DFT results

Compound & Case & Method & Remark & Reaction energy per molecule (from the uncoated surface and the gas, negative if favourable) [eV] & Reaction energy per area (from the uncoated surface and the gas, negative if favourable) [eV/nm²] & Work function of the uncoated surface [eV] \\
\hline
bare Mo(110) & ordered monolayer of the phosphonic acid C6H7O3P (R-PO(OH)2 → RPO3* + H2, R = phenyl), 4.09 molecules per nm², 2 per cell & rev-vdW-DF2 & not checked against measurements & -3.61 & -14.7 & 4.85 \\